DFT results

CuAu-I ordered In0.5Ga0.5As
functional: PET-OMat-S (machine-learned potential)
average volume per atom: 27 Å³ per atom

GeSi2C3 (P3m1, #156)
functional: DFT (PBE)
average volume per atom: 11 Å³ per atom